According to RPA@r²SCAN, AgBiO2 (R-3m, #166) has a ΔE relative to C2/m of 40.12 meV/atom. According to HSE06 hybrid DFT, molybdenum diarsenide (Cmc21, #36) (remark: doubtful: it includes the strain energy of another functional's geometry) has a ΔE relative to C2/m of 18.96 meV/atom. At the DFT-LDA level, lithium peroxide (Pnma, #62) (remark: doubtful: it includes the strain energy of another functional's geometry) shows a ΔE relative to C2/m of -15.21 meV/atom. According to SCAN, WAlO4 (Cmmm) (remark: doubtful: it includes the strain energy of another functional's geometry) has a ΔE relative to C2/m of 49.57 meV/atom. At the r²SCANh level, silver metaborate (I-42d, #122) (remark: doubtful: it includes the strain energy of another functional's geometry) shows a ΔE relative to C2/m of 45.98 meV/atom. According to PET-OMAD-S (machine-learned potential), gallia (R3m, #160) has a ΔE relative to C2/m of 69.94 meV/atom. At the r²SCAN+rVV10 level, SiSSe (Ima2) shows a ΔE relative to C2/m of 3.35 meV/atom. According to HSE06 hybrid DFT, aluminium niobate (F-43m, #216) (remark: doubtful: it includes the strain energy of another functional's geometry) has a ΔE relative to C2/m of 44.19 meV/atom.